Simulation summary

Within DFT-r2SCAN, HfZrTi8Mn2 in P-1 is found to have a density of states within about 0.4 eV of the Fermi level of 0.860 states/eV per atom, a highest zone-centre vibration of the computed cell of 295.0 cm⁻¹ and an energy of mixing from ZrTi4Mn and HfTi4Mn in the C2/m structure of 0.049 meV/atom.
Within rev-vdW-DF2, Hf2Nb2In in I4/mmm is found to have a density of states within about 0.4 eV of the Fermi level of 0.866 states/eV per atom.
Within DFT-r2SCAN, Sr2LaFe2RuO9 in P-3m1 is found to have a density of states within about 0.4 eV of the Fermi level of 0.230 states/eV per atom, a spin polarisation near the Fermi level of -20.35 %, a highest zone-centre vibration of the computed cell of 664.1 cm⁻¹ and a largest spin moment on one atom of 3.609 μB.
Within r²SCAN+rVV10, Ge3Sb2SeTe5 in R3m is found to have a density of states within about 0.4 eV of the Fermi level of 0.274 states/eV per atom.
GeTe2 (germanium ditelluride) in I4/mcm was studied in r²SCAN+SOC (remark: doubtful), where its density of states within about 0.4 eV of the Fermi level equals 0.247 states/eV per atom.
Sc2Zr2FeRuCo2 in I4mm was studied in DFT-HSE06, where its density of states within about 0.4 eV of the Fermi level equals 0.275 states/eV per atom, its shear modulus (Hill average) equals 79.68 GPa, its Young's modulus (Hill average) equals 203.2 GPa, its highest zone-centre vibration of the computed cell equals 315.7 cm⁻¹, its energy of mixing from ScZrRuCo and ScZrFeCo in the P4mm structure equals 8.636 meV/atom and its Poisson's ratio (Hill average) equals 0.275.
Zr2N in Pnnm was studied in WC, where its density of states within about 0.4 eV of the Fermi level equals 0.531 states/eV per atom.
Within DFT-r2SCAN, BaTeS2 in P4mm is found to have a density of states within about 0.4 eV of the Fermi level of 0.149 states/eV per atom and a highest zone-centre vibration of the computed cell of 251.0 cm⁻¹.
Within WC, TaNbWC3 in Fmm2 is found to have a density of states within about 0.4 eV of the Fermi level of 0.396 states/eV per atom.
NbVC in I-42d was studied in HSE12s, where its density of states within about 0.4 eV of the Fermi level equals 0.464 states/eV per atom.
Within r²SCAN+SOC, Mo2WH3 in Cmcm is found to have a density of states within about 0.4 eV of the Fermi level of 0.409 states/eV per atom and an energy of mixing from WH and MoH in the P63/mmc structure of 1.148 meV/atom.
HfSe3 (hafnium triselenide) in P21/m was studied in DFT (LDA), where its density of states within about 0.4 eV of the Fermi level equals 0.240 states/eV per atom.